{"formula": "CsMgCl₃·6H₂O", "sg": "C2/c, no. 15", "xc": "DFT-r2SCAN", "absolute value of eQV_zz/h at the magnesium nucleus [MHz]": 1.65, "highest nuclear quadrupole resonance frequency of magnesium [MHz]": 0.451}
{"formula": "Ag₂Hg₇P₈Br₆", "sg": "C2/m, no. 12", "xc": "DFT-r2SCAN", "shear modulus [GPa]": 16.6, "Young's modulus of elasticity [GPa]": 45.1, "Poisson coefficient": 0.35, "density [g/cc]": 6.82, "bulk modulus of elasticity [GPa]": 50.8, "A_U": 1.4}
{"formula": "Gd2Co3Zn14", "sg": "R-3m", "xc": "DFT-r2SCAN", "Co–Zn nearest-neighbor distance [angstrom]": 2.52, "Gd–Zn nearest-neighbor distance [angstrom]": 2.98}
{"formula": "SbN₂F₅", "sg": "Immm, no. 71", "xc": "r²SCAN+rVV10", "hole effective mass along b [mₑ]": 3.4, "hole effective mass along c [mₑ]": 50}
{"formula": "Fr₂NaYbI₆", "sg": "Fm3̄m, no. 225", "xc": "r²SCAN+rVV10", "average net Bader charge per Fr atom [e]": 0.86, "average net Bader charge per Na atom [e]": 0.86, "average net Bader charge per Yb atom [e]": 1.78, "average net Bader charge per I atom [e]": -0.73}
{"formula": "calcium metaborate", "sg": "P6₃, no. 173", "xc": "DFT-r2SCAN", "electron DOS effective mass [mₑ]": 3.1, "N_C (300 K) [cm⁻³]": 1.4e+20, "energy separation to the next conduction band [eV]": 0.07, "effective mass of holes [mₑ]": 7.5, "density of states effective mass of holes [mₑ]": 4.3, "valence band effective density of states N_v at 300 K [cm⁻³]": 2.3e+20}
{"formula": "Na₄LiPa₃Te₈", "sg": "R3̄m, no. 166", "xc": "r²SCAN+rVV10", "N(E_F) with SOC [per eV per atom]": 0.59}
{"formula": "Cs₃AcNb₂O₈", "sg": "P3̄m1, no. 164", "xc": "r²SCAN+SOC", "VB spin splitting [meV]": 0.00, "coefficient α of the SOC-induced valence-band spin splitting [eV Å]": 0.00, "spin splitting Δ_CB [meV]": 0.00, "spin-splitting coefficient α_CB [eV Å]": 0.00}